Simulation summary

adsorbate-free amorphous HfO2, reaction Ru(PhEt)(Et-chd) → Ru(PhEt)* + Et-chd (Ru(PhEt)(Et-chd) = (1-ethyl-1,4-cyclohexadiene)(ethylbenzene)ruthenium), supercell area of 1.19 nm² by optB88-vdW//r²SCAN+rVV10 (remark: not checked against measurements; one patch of a glass that a learned potential made) → reaction energy (from the separated reactants to the adsorbed products) -1.54 eV, reaction energy (from the separated reactants to the separated products) -0.48 eV, desorption energy of the gaseous product 1.07 eV